First-principles data

At the r²SCAN level, PuWN₃ (R3c) shows a spin polarization of the density of states at the Fermi level of 95 %.
At the r²SCAN shifted to the HSE06 gap level, SrRuO₃ (Cmcm) shows a direct absorption edge (α = 10 μm⁻¹) of 2.74 eV.
According to r²SCAN+rVV10, SrCa2P (R-3m) has a magnitude of the Ca quadrupole coupling constant of 0.799 MHz and a maximum calcium nuclear quadrupole resonance (NQR) frequency of 0.171 MHz.
According to r²SCAN, Li₂AuVO₂ (P3̄m1) has a V_zz(Au) of 38.1 ×10²¹ V/m², a gold electric field gradient (EFG) asymmetry parameter of 0.01, a magnitude of the Au quadrupole coupling constant of 503 MHz and a maximum gold nuclear quadrupole resonance (NQR) frequency of 252 MHz.